Simulation summary

Formula & Symmetry & System & Functional & Result \\
\hline
ZrSn3S8 & - & nanosheet, under an in-plane biaxial strain of -1.2% & HSE06 & electron affinity 5.6 eV \\
FeGe2 & Fmmm & at 5 GPa & PBEsol & net magnetic moment 0.0 μB/atom \\
orthorhombic GeZnSnO4 & No. 51 & - & MACE-MPA-0 (machine-learned potential) & formation energy -1.4 eV/atom \\
monoclinic NbTi3O8 & No. 12 & uniaxial [100] strain of +2.4% & revTPSS & largest spin moment on one atom 0.199 μB \\